Computed values

Task: estimate the r2SCAN result for the recoil ejection of Cu from the surface of bare (110) face of Cu (kick 25° from the outward normal at a random open azimuth to the Cu atom, which has 7 Cu-Cu bonds to the surface and is outermost, 0.72 nm² cell at 0 K).
Answer: mean length of its Cu-Cu bonds to the surface (before the kick) 2.48 Å, initial Bader charge of the Cu recoil atom -0.01 e and mean Bader charge on the bonded Cu neighbors before the kick -0.01 e